A surface Hf atom (bonded to 4 O and 2 F, and to F of the adsorbate; 1.0 Å below the adsorbate-free surface's top heavy atom) beside intact adsorbed ClF3 on fluorine-terminated m-HfO2(001) with a bridging F density of 7.6 nm⁻² (coverage = 0.95/nm2) was studied in r2SCAN on r2SCAN+rVV10 geometries (remark: one of several forms of this termination; the surface is metastable, as it has a lower form; at best metastable, as a reacted form is lower), where its ground-state QTAIM charge of Hf equals 2.68 e and its final-state Bader charge of Hf, including the core-hole charge equals 2.86 e.